Calculated properties

| compound | case | method | result |
|---|---|---|---|
| α-cristobalite SiO2(101) at a hydroxyl coverage of 4.9 nm⁻² (one OH per silanol Si) | reaction O-AlMeCl* + H → O-AlCl(CH2)* + H2 (hydrogen abstraction by a radical; following O-H* + AlMe2Cl → O-AlMeCl* + CH4; the grafted Al is bonded to one O and one OH of the surface), in-plane supercell area of 1.63 nm² | r2SCAN+rVV10 | H–H separation in the transition state (bond formed in the reaction) 0.96 Å; saddle-point distance R(C···H) of the bond broken in the reaction 1.33 Å; lower limit on ν_i of the TS imaginary mode 861 1/cm |
| (110)-oriented Si with an otherwise H-saturated surface | reaction PH2* + H* → PH* + H2(g) (elimination from an adsorbed fragment; the group's H leaves with the other site's H) at two bonded surface atoms (Ge-PH2 and Ge-H), in-plane supercell area of 1.25 nm² | r2SCAN+rVV10 | H–H separation in the transition state (bond formed in the reaction) 0.78 Å; saddle-point distance R(P···H) of the bond broken in the reaction 2.35 Å; saddle-point distance R(Ge···H) of the bond broken in the reaction 2.38 Å; lower limit on ν_i of the TS imaginary mode 278 1/cm |
| (0001)-oriented beta-Si3N4 with surface concentrations of 6.0 NH2/nm2 and 6.0 NH/nm2 | reaction N-SiH(NH2)2* + NH3 → N-Si(NH2)3* + H2 (co-reactant's ligand exchange; following N-H* + SiH2Cl2 → N-SiH2Cl* + HCl and then N-SiH2Cl* + NH3 → N-SiH2(NH2)* + HCl and then N-SiH2(NH2)* + NH3 → N-SiH(NH2)2* + H2; the grafted Si is bonded to one NH of the surface), in-plane supercell area of 1.50 nm² | r2SCAN+rVV10 | H–H separation in the transition state (bond formed in the reaction) 1.90 Å; TS bond length of the new Si-N bond 1.86 Å; saddle-point distance R(N···H) of the bond broken in the reaction 1.03 Å; saddle-point distance R(Si···H) of the bond broken in the reaction 2.31 Å; lower limit on ν_i of the TS imaginary mode 354 1/cm |
| otherwise clean AlN(10-10) | reaction H2O(g) + H* → OH* + H2(g) (exchange with a surface group; the molecule's H atom bonds to the surface group's H atom, and the rest of the molecule stays on the surface) at a surface Al atom, 1.23 nm² cell | r2SCAN+rVV10 | d(H–H) at the TS (bond formed) 0.77 Å; R(O-H) in the transition-state geometry, bond broken 2.05 Å; R(Al-H) in the transition-state geometry, bond broken 2.07 Å; minimum possible magnitude of the imaginary frequency at the saddle point 163 1/cm |